Simulation summary

4H-SiC(0001) with each outermost Si capped by one OH, Al atom (bonded to 3 C, and to O of the surface) of intact adsorbed AlMe3, surface coverage 1.02 nm⁻²; r2SCAN+rVV10 (remark: an idealized termination); shortest Al-C bond distance: 1.97 angstrom; largest bond length d(Al–C): 1.98 angstrom; r(Al_ads–O_surf): 2.06 angstrom; vertical offset Δz from the highest non-H atom of the pre-adsorption surface: 2.1 angstrom